Task: estimate the a collision-limit estimate on ωB97M(2)//PBE0-D3(BJ) result for the gas-phase reaction MoF5(NHMe) → MoF5 + NHMe (remark: not checked against measurements).
Answer: log10 of the upper limit to the high-pressure-limit rate constant (s⁻¹) at 200 °C -4.7, log10 of the upper limit to the high-pressure-limit rate constant (s⁻¹) at 300 °C -0.5 and log10 of the upper limit to the high-pressure-limit rate constant (s⁻¹) at 400 °C 2.5

Task: estimate the a collision-limit estimate on CCSD(T)//PBE0-D3(BJ) result for the gas-phase reaction ScCp2(NMe2) → ScCp2 + NMe2 (remark: not checked against measurements).
Answer: log10 of the upper limit to the high-pressure-limit rate constant (s⁻¹) at 200 °C -16.3, log10 of the upper limit to the high-pressure-limit rate constant (s⁻¹) at 300 °C -9.9 and log10 of the upper limit to the high-pressure-limit rate constant (s⁻¹) at 400 °C -5.5